Compound; System; Functional; Remark; Result
NiCl₂(10-14); top Ni atom (originally bonded to 5 Cl) carrying 1 NMe3, 1.44 nm² surface cell; r²SCAN+rVV10; -; "Bader net atomic charge (NAC) of Ni 1.12 e; combined Bader charge of the ligands 0.15 e; outward displacement of the Ni atom 0.37 Å; minimum Ni-surface bond length 2.36 Å; number of bonds still linking the Ni atom to the surface 5"
Ni substitutional at the S site of freestanding single-layer 2H-MoS₂; -; HSE; such sites, shapes and spins missed their lab check; Ni Bader charge, charge state -1 0.14 e
bare NiO(100); "top Ni atom (originally bonded to 5 O) carrying 2 acnac (the surface has 2 H on its O atoms; acnac = 4-iminopent-2-en-2-olate), 1.38 nm² cell"; r²SCAN+rVV10; -; "Bader net atomic charge (NAC) of Ni 1.25 e; combined Bader charge of the ligands -1.30 e; outward displacement of the Ni atom 2.06 Å; minimum Ni-surface bond length 1.99 Å; number of bonds still linking the Ni atom to the surface 1"